{"compound": "diamond cubic Si", "space_group": "Fd-3m", "system": "Te on Si's site, charge +1, spin 1/2, about Td symmetry, nucleus: Si with 3 Si at 2.34 Å and 1 Te at 2.65 Å, with the most spin, mean of 4 alike", "method": "DD-PBE0 on HSE06 geometries", "remark": "probably depends on the cell's size; sensitive to the k-mesh", "spin density integrated over the atom's Voronoi cell [electrons]": 0.083}